Simulation summary

RPBE//rev-vdW-DF2 predicts that CCHCH(O)CCC(ads) → CCCCHO(ads) + CHC(ads) on Ru(10-11) (remark: not checked against measurements) has a reaction energy with each species adsorbed separately of -0.76 eV.

r2SCAN gives an In atom (bonded to 6 O; 2.61 Å from the defect) at interstitial H (charge +1; as a hydroxyl; nearest metals In at 2.6 Å, Zn at 2.6 Å, In at 2.6 Å, In at 2.6 Å and In at 2.7 Å) in a-InGaZnO (In:Ga:Zn = 5:1:3) (remark: not checked against measurements; a learned potential made the glass; without the cell's charged background, about 0.2 eV higher per unit of positive charge; with the core hole its sign may differ) an In 1s binding energy shift in the initial-state approximation, relative to the In mean in the pristine film of -0.29 eV and an initial-state contribution to the In 1s binding energy shift, referenced to the same atom with no defect present of 0.26 eV.

r2SCAN predicts that the 12 O atoms (those within 4 Å of the defect) at an O vacancy holding one H (charge +1; as H on metal; the missing O was bonded to 2 Ga and 1 Zn; nearest metals Ga at 1.8 Å, Zn at 1.9 Å, Zn at 2.5 Å, Ga at 3.2 Å and Zn at 3.6 Å) in a-Ga-Zn-O (cation ratio Ga:Zn = 1:2) (remark: not checked against measurements; a learned potential made the glass; includes a lasting rearrangement of the glass; without the cell's charged background, about 0.2 eV higher per unit of positive charge) has an average initial-state O 1s BE shift vs. the same atoms in the defect-free cell of 0.14 eV.

HSE06 (relaxed in HSE06) predicts that N on O's site in amorphous In-Ga-Zn oxide (In:Ga:Zn = 1:1:2) (at an O site originally bonded to Ga at 1.88 Å, Zn at 2.02 Å, Zn at 2.07 Å, Zn at 2.08 Å, Fermi level at the conduction band minimum, against ½N2 and ½O2) (remark: a learned potential made the glass; not checked against measurements, and a related check on crystals missed; one site in one model; may include the glass's own relaxation; includes a lasting rearrangement of the glass) has a defect formation energy, q = -1 of 3.04 eV.

r2SCAN gives B at an interstitial site (B_i) in diamond-cubic Ge (charge +1) a smallest eigenvalue of the on-site force-constant matrix of B of 4.5 eV/Å², a B self-force constant in the principal direction of intermediate stiffness of 4.5 eV/Å² and a largest eigenvalue of the on-site force-constant matrix of B of 14.6 eV/Å².

LAK predicts that HfCu2P2 [P-3m1, #164] (r2SCAN structure) has an areal ballistic conductance for transport normal to the (0001) plane of 0.167 ×10¹⁵ S/m², an areal ballistic conductance for transport normal to the (10-10) plane of 0.131 ×10¹⁵ S/m², an areal ballistic conductance for transport normal to the (11-20) plane of 0.127 ×10¹⁵ S/m² and an areal ballistic conductance for transport normal to the (10-11) plane of 0.138 ×10¹⁵ S/m².

ωB97M-V//ωB97X-D3(BJ) predicts that the gas-phase ion-pair formation e⁻ + TeMe(CF3) → Te(CF3)⁻ + CH3⁺ + e⁻ (remark: not checked against measurements) has a thermochemical threshold E_th(0 K) of 9.46 eV.

LAK on r2SCAN geometries predicts that a Zn atom (neighbours O at 1.98, 1.99 and 2.01 Å; H at 1.61 Å; nearest metal In at 2.77 Å; 1.61 Å from the defect) at interstitial H (charge -1; as H on metal; nearest metals Zn at 1.6 Å, In at 1.8 Å, In at 3.0 Å, Ga at 3.2 Å and In at 3.2 Å) in a-InGaZnO (In:Ga:Zn = 4:1:1) (remark: such values missed their lab check; a learned potential made the glass; usually not the lowest form at this charge) has a ⁶⁷Zn quadrupolar coupling constant C_Q of 20.2 MHz and an asymmetry η_Q of the quadrupole coupling tensor of 0.35.

transition-state theory on rev-vdW-DF2//r2SCAN+rVV10 predicts that the reaction O-H* + Hf(NMe2)4 → O-Hf(NMe2)3* + HNMe2 (Hf(NMe2)4 = tetrakis(dimethylamido)hafnium) at a full inhibitor layer of acetic acid (bound by AcOH + OH* → C2H3O2* + H2O; 4.1 per nm²), less one molecule per cell, on amorphous TiO2 surface bearing 4.1 OH groups per nm² (1.46 nm² cell, gas at 10 Pa) (remark: not checked against measurements; from a constrained structure, not a true saddle; one patch of a glass that a learned potential made; with estimated vibrations) has a log10 of the net rate per site in s⁻¹ at 150 °C, for this reaction in the absence of competing ones of 4.1, a log10 of the net rate per site in s⁻¹ at 250 °C, for this reaction in the absence of competing ones of 3.3 and a log10 of the net rate per site in s⁻¹ at 350 °C, for this reaction in the absence of competing ones of 1.9.

B2GP-PLYP-D3(BJ)//ωB97X-D3(BJ) gives the gas-phase dissociative ionization e⁻ + ZnMe2(NMe3) → ZnMe(NMe3)⁺ + CH3 + 2 e⁻ (remark: not checked against measurements) a thermochemical threshold E_th(0 K) of 7.72 eV.

PBEsol on rescaled r2SCAN geometries gives a freestanding 0.42 nm thick membrane with (0001) surface orientation, made of VSi2 [P6_222, #180] (2 atomic layers) (remark: not checked against measurements) an energy per atom relative to the bulk crystal at 0 K of 0.862 eV atom⁻¹ and an effective surface energy γ_eff at 0 K (excess energy per nominal area) of 2.34 J/m2.

r2SCAN+rVV10 predicts that a free-standing (112) film of 8 cation layers cut from tetragonal (P42/nmc) ZrO2 (indexed on a 3.6 × 3.6 × 5.2 Å cell, with 1 HCl taken up on each face per 37 Å² cell) (remark: not checked against measurements; it may have no barrier to the lower form; sensitive to the arrangement of H; only metastable) has a CN_eff (cation layer 1 from the higher-E_vac side) of 5.6, a CN_eff (cation layer 2 from the higher-E_vac side) of 6.0, a CN_eff (cation layer 3 from the higher-E_vac side) of 6.8, a CN_eff (cation layer 4 from the higher-E_vac side) of 6.5, a CN_eff (cation layer 5 from the higher-E_vac side) of 6.5 and a CN_eff (cation layer 6 from the higher-E_vac side) of 6.8.

scalar-relativistic Hartree-Fock predicts that a free pair of neutral aluminum and chromium atoms (lowest electronic state found, spin-unrestricted) (remark: unlike r2SCAN's) has a number of unpaired electrons (n_α − n_β) at r = 2 Å of 7, a number of unpaired electrons (n_α − n_β) at r = 2.2 Å of 7 and a number of unpaired electrons (n_α − n_β) at r = 2.4 Å of 7.

ωB97M-V//ωB97X-D3(BJ) gives gas-phase SO2Cl2 fragmenting into SO2Cl and atomic chlorine (remark: not checked against measurements) a dissociation energy at 0 K of 2.57 eV.

rev-vdW-DF2 gives Al(C2H5)2F* → Al(C2H5)2* + F* on the Al-terminated RuAl(100) surface (remark: this method puts whole depositions too far uphill) a reaction energy with each species adsorbed separately of 0.79 eV.

optB88-vdW//rev-vdW-DF2 predicts that AlI3* → AlI2* + I* on Mo(111) (remark: the same calculation in rev-vdW-DF2 missed its lab check; it probably has a faster way to split) has a forward activation barrier from the adsorbed reactant of 0.04 eV and a transition-state energy referenced to the vapour-phase reactant of -4.52 eV.